DFT results

Compound & Case & Functional & Remark & Result \\
\hline
a-InGaZnO (In:Ga:Zn = 10:1:1) & metal with a share of the trapped electrons at interstitial H (charge -1; with two electrons trapped on metals) & LAK ΔSCF on r2SCAN geometries & not checked against measurements; a learned potential made the glass; most sites may ionize in a larger cell; some sites aren't minima in HSE06; most sites include a lasting rearrangement of the glass; most sites are probably less stable than at charge +1 & In 3d XPS BE shift variability between sites where the probed atom is In (1 SD, n = 43) 0.22 eV \\
amorphous ternary oxide containing indium and zinc in a mole ratio of 1 to 1 & nearest metal to an H on metal at an O vacancy holding one H (charge +1) & HSE06 ΔSCF on r2SCAN geometries & not checked against measurements; a learned potential made the glass; some sites include a lasting rearrangement of the glass & In 3d XPS BE shift variability between sites where the probed atom is In (1 SD, n = 7) 0.30 eV \\
amorphous InGaZnO4 (cooled at 3 K/ps) & nearest metal to an H on metal at an O vacancy holding one H (charge -1; with two electrons trapped on metals) & LAK ΔSCF on r2SCAN geometries & not checked against measurements; a learned potential made the glass; some sites may ionize in a larger cell; most sites are probably less stable than at charge +1 & In 3d XPS BE shift variability between sites where the probed atom is In (1 SD, n = 6) 0.32 eV \\